At the r²SCAN level, a V_N carrying 2 extra H atoms near the Si3N4 interface with the polar faces of GaN (6.0 Å into the GaN from interface 2, the N face, (000-1), of GaN against Si3N4) (remark: one site in one model; not checked against measurements) shows a binding energy (positive if bound) relative to 2 separate atoms of interstitial H 4.9 Å into the GaN (Fermi level at the CBM of GaN) of 2.78 eV.